DFT results

GW (G0W0 from r²SCAN) run on orthorhombic potassium niobate finished: calculated max. energy gap near E_F = 3.479 eV, calculated energy of the lowest unoccupied state relative to the highest occupied state = 3.479 eV
HSEsol run on MgNb2Ir2 (100) surface [P4/mbm, no. 127], 11.5 Å thick finished: work function φ = 4.11 eV
r²SCAN+SOC run on Ti3WGe4Si4 [P2], Nb substituting for Ti (next to 6 Ge, 4 Si, 2 Ti and 2 W), 1 in 6 (remark: doubtful: it includes the strain energy of another functional's geometry) finished: substitution energy E_sub = 0.38 eV
LDA run on LaSc5Zn4 [P4/mmm], (110) surface, 9.4 Å film finished: work function φ = 3.69 eV
r2SCAN run on InSb-IV [Cmcm], Ag substituting for In (site 2 of 2), 1 in 12 (remark: doubtful: this method may have relaxed the cell to another structure than the given one) finished: substitution energy E_sub = 0.62 eV
r2SCAN run on SrLaAuGe [F-43m, no. 216] finished: cell parameter a = 7.583 angstrom, volumetric mass density = 7.556 g/cc, average nearest-neighbor distance ⟨d_NN⟩ = 3.284 angstrom, shortest nearest-neighbor distance = 3.284 angstrom
PBEsol run on ZrTiMoPd [F-43m, no. 216] finished: electronic DOS in a window of about ±0.2 eV centered on the Fermi energy = 0.487 states/eV per atom, mean carrier speed at the Fermi energy = 3.662 10⁵ m/s, modulus of rigidity (Hill average) = 69.77 GPa, Young's modulus (Voigt–Reuss–Hill average) = 184.7 GPa, stiffness matrix element C11 = 278.8 GPa, stiffness matrix element C12 = 122.5 GPa
PBEsol run on LaZnAl2Si [I4mm, no. 107], Sr atom occupying a La lattice site (SrLa), 1-in-9 replacement finished: electronic DOS in a window of about ±0.4 eV centered on the Fermi energy = 0.439 states/eV per atom
r2SCAN run on CoPtNi3Al3 [Amm2, no. 38] finished: cell parameter a = 2.782 angstrom, b-axis length = 8.231 angstrom, unit cell dimension c = 8.365 angstrom, volumetric mass density = 8.861 g/cc, average nearest-neighbor distance ⟨d_NN⟩ = 2.458 angstrom, mean separation ⟨d⟩ between cobalt and its 14 closest neighbors = 2.677 angstrom
r2SCAN run on La2AlSi [Amm2], (010) surface, 9.0 Å film finished: work function φ = 3.04 eV
HSE06 run on RaCoN3 (010) surface [C2/m, no. 12], 4.5 Å thick finished: calculated E_gap = 0.95 eV
MACE-MPA-0 (machine-learned potential) run on ScAgGa [P-62m, no. 189] finished: atomic volume = 18.6 Å3/atom
BEEF-vdW run on MoNi2Zn, (110) film, about 7 Å thick finished: calculated E_gap = 0.00 eV
HISS run on Cu3InSe4 (100) surface [I-42m, no. 121], 8.4 Å thick finished: work function φ = 5.59 eV
LDA run on Ti3MoNi2 [P4/mmm], neutral Ti-on-Ni antisite, 24-atom cell finished: electronic DOS in a window of about ±0.4 eV centered on the Fermi energy = 1.143 states/eV per atom
PBEsol run on ScIrGa2 [P21/m, no. 11], Zr atom occupying a Sc lattice site (ZrSc), 1-in-8 replacement finished: electronic DOS in a window of about ±0.4 eV centered on the Fermi energy = 0.557 states/eV per atom
WC run on LiBa2ReN4 [P21/m, no. 11] finished: calculated max. energy gap near E_F = 1.837 eV, calculated energy of the lowest unoccupied state relative to the highest occupied state = 1.837 eV
r2SCAN run on Cd3Zn3TeS3Se2 [Cm, no. 8] finished: formation energy referenced to the Cm phases of Cd3Zn3S4Se2 and Cd3Zn3Te4Se2 = 9.596 meV per atom
LDA run on GaBN2 [Amm2] finished: electron effective mass = 0.52 m_0
HSE06 run on LaPdAuGe2 (100) surface [P4/nmm, no. 129], 8.8 Å thick finished: electronic DOS in a window of about ±0.2 eV centered on the Fermi energy = 0.528 states/eV per atom
PBEsol run on ScRh6P4 [P-6, no. 174], Pt atom occupying a Rh lattice site (PtRh) (11-fold site), 1-in-18 replacement finished: electronic DOS in a window of about ±0.4 eV centered on the Fermi energy = 0.451 states/eV per atom
LDA run on Na2SnBr4 [Cmmm, no. 65], neutral Sn interstitial (Sn_i), 28-atom host supercell, chemical potentials taken from the elemental phases (remark: doubtful: it includes the strain energy of another functional's geometry) finished: formation energy E_f = 1.65 eV
PBEsol run on Au8Ge [I4/mmm, no. 139], neutral Ge on the Au site (GeAu) (next to 10 Au and 2 Ge), 27-atom supercell finished: electronic DOS in a window of about ±0.4 eV centered on the Fermi energy = 0.351 states/eV per atom
LDA run on La8As5S3 [R-3m, no. 166] finished: atomic volume = 26.5 Å3/atom
r2SCAN run on orthorhombic CsAgCl2 (001) surface, 8.3 Å thick finished: average nearest-neighbor distance ⟨d_NN⟩ = 2.791 angstrom, slab thickness between the outermost nuclei = 5.948 angstrom, shortest nearest-neighbor distance = 2.516 angstrom
HSE06 run on Sc4InBiO [P21/m] finished: electronic DOS in a window of about ±0.4 eV centered on the Fermi energy = 0.622 states/eV per atom
r2SCAN run on Au3Ag4Sn2 [C2/m, no. 12], neutral vacant Au site (VAu) (next to 6 Ag, 3 Au and 3 Sn), 36-atom host supercell, chemical potentials taken from the elemental phases finished: formation energy E_f = 0.40 eV
LDA run on RbTaSBr4 [C2, no. 5], neutral vacant Br site (VBr) (2-fold site), 28-atom supercell (remark: doubtful: the moment doesn't fit the electron count, so bands are partly filled on this k-mesh) finished: cell spin magnetic moment = 0.849 Bohr magnetons, largest local spin magnetic moment μ_spin = 0.470 Bohr magnetons
SevenNet-l3i5 (machine-learned potential) run on BaRu2O6 (100) surface [Pbam, no. 55], 9.0 Å thick finished: γ_surf = 0.74 J/m²
HISS+SOC run on TaNb2MoS8 [Pmm2], neutral S vacancy (site 3 of 4), 24-atom cell (remark: doubtful: the average over energy may be far from the value at the Fermi level itself, and can even change the other way) finished: electronic DOS in a window of about ±0.4 eV centered on the Fermi energy = 0.302 states/eV per atom
r2SCAN run on TaNbVW [F-43m], (110) surface, 9.0 Å film finished: γ_surf = 2.66 J/m²
PBEsol run on LaPt2Ga [Pnma, no. 62], Pd atom occupying a Pt lattice site (PdPt) (5-fold site), 1-in-16 replacement finished: substitution energy E_sub = 0.29 eV